triclinic Na₅H₇Se₄O₁₈ (P1̄), electron transport
functional: HSE06+SOC
900 K Seebeck coefficient when doped to 1e+18 carriers per cubic centimeter: -564 uV/K
900 K Seebeck coefficient when doped to 1e+19 carriers per cubic centimeter: -367 uV/K
900 K Seebeck coefficient when doped to 1e+20 carriers per cubic centimeter: -180 uV/K

half-Heusler ZrPdSn, electron transport
functional: r²SCAN+SOC
remark: The undoped crystal's own electrons and holes change the coefficient by 10 μV/K or more up to 10¹⁸ per cm³ at 600 K and up to 10¹⁹ at 900 K, and the second set's often at heavier doping and lower temperature too. Those values hang on the gap, and on giving electrons and holes the same relaxation time. HSE06 gives these bands a gap of 0.63 eV
900 K Seebeck coefficient when doped to 1e+18 carriers per cubic centimeter: -108 uV/K
900 K Seebeck coefficient when doped to 1e+19 carriers per cubic centimeter: -250 uV/K
900 K Seebeck coefficient when doped to 1e+20 carriers per cubic centimeter: -291 uV/K
900 K Seebeck coefficient when doped to 1e+21 carriers per cubic centimeter: -124 uV/K

BiSe2 (C2/m), electrons
functional: HSE06+SOC
900 K Seebeck coefficient when doped to 1e+18 carriers per cubic centimeter: -562 uV/K
900 K Seebeck coefficient when doped to 1e+19 carriers per cubic centimeter: -416 uV/K
900 K Seebeck coefficient when doped to 1e+20 carriers per cubic centimeter: -236 uV/K
900 K Seebeck coefficient when doped to 1e+21 carriers per cubic centimeter: -84 uV/K

tetragonal Hf₃Ir₅B₂ (P4/mbm), electron transport
functional: r²SCAN+SOC
remark: The undoped crystal's own electrons and holes change the coefficient by 10 μV/K or more up to 10²¹ per cm³ at 300 K, up to 10²¹ at 600 K and up to 10²¹ at 900 K, and the second set's often at heavier doping and lower temperature too. Those values hang on the overlap, and on giving electrons and holes the same relaxation time. r2SCAN can close a real gap. HSE06 gives these bands no gap
900 K Seebeck coefficient when doped to 1e+18 carriers per cubic centimeter: -4 uV/K
900 K Seebeck coefficient when doped to 1e+19 carriers per cubic centimeter: -4 uV/K
900 K Seebeck coefficient when doped to 1e+20 carriers per cubic centimeter: -3 uV/K
900 K Seebeck coefficient when doped to 1e+21 carriers per cubic centimeter: -3 uV/K

BeAlB (F-43m), electrons
functional: HSE06+SOC
900 K Seebeck coefficient when doped to 1e+18 carriers per cubic centimeter: 5 uV/K
900 K Seebeck coefficient when doped to 1e+19 carriers per cubic centimeter: -45 uV/K
900 K Seebeck coefficient when doped to 1e+20 carriers per cubic centimeter: -170 uV/K
900 K Seebeck coefficient when doped to 1e+21 carriers per cubic centimeter: -68 uV/K

triclinic Ba₃Ge₂B₆O₁₆ (P1̄), p-type conduction
functional: HSE06+SOC
remark: The holes are so heavy that they may hop rather than move in bands, which the calculation assumes
900 K Seebeck coefficient when doped to 1e+18 carriers per cubic centimeter: 797 uV/K
900 K Seebeck coefficient when doped to 1e+19 carriers per cubic centimeter: 598 uV/K
900 K Seebeck coefficient when doped to 1e+20 carriers per cubic centimeter: 400 uV/K
900 K Seebeck coefficient when doped to 1e+21 carriers per cubic centimeter: 199 uV/K

tetragonal ZnBe₃O₄ (I4̄2m), p-type conduction
functional: HSE06+SOC
900 K Seebeck coefficient when doped to 1e+18 carriers per cubic centimeter: 849 uV/K
900 K Seebeck coefficient when doped to 1e+19 carriers per cubic centimeter: 651 uV/K
900 K Seebeck coefficient when doped to 1e+20 carriers per cubic centimeter: 453 uV/K
900 K Seebeck coefficient when doped to 1e+21 carriers per cubic centimeter: 265 uV/K

Bi(BF4)3 (P63/m), electrons
functional: HSE06+SOC
remark: The electrons are so heavy that they may hop rather than move in bands, which the calculation assumes
900 K Seebeck coefficient when doped to 1e+18 carriers per cubic centimeter: -789 uV/K
900 K Seebeck coefficient when doped to 1e+19 carriers per cubic centimeter: -590 uV/K
900 K Seebeck coefficient when doped to 1e+20 carriers per cubic centimeter: -391 uV/K
900 K Seebeck coefficient when doped to 1e+21 carriers per cubic centimeter: -184 uV/K